Computed values

compound & symmetry & system & theory & computed E_g^dir [eV] \\
\hline
KCaSbI6 & P312 & (11-20) surface, 11.8 Å film & AM05 & 1.841 \\